Sb migration along the Si⁰-Si³⁺-O path at the Si(001)/SiO2 interface under +0.4% strain (model B, entry 5, Si-Si bond length 2.34 Å, Si-O-Si bond angle 137°) by HSE06 (CP2K, on relaxed structures) → formation energy relative to the atom in crystalline Si 1.21 eV, migration barrier 1.56 eV